Simulation summary

Q: What does HSE06//r2SCAN+rVV10 give for GaAs (110) surface, bare before adsorption, with 8.9 × 10¹⁴ O atoms/cm² adsorbed (1.35 nm² supercell) (remark: a rebuilt layer, which a real surface needn't reach; r2SCAN+rVV10 missed its lab check on level shifts)?
A: The highest occupied level of the slab's upper half (relative to vacuum) is -5.92 eV and the lowest unoccupied level of the slab's upper half (relative to vacuum) is -3.71 eV.